- SrCu₇Mn₄Ge₄PSe₁₅ (P1, #1): r²SCAN magnetization M 0.00 μB/atom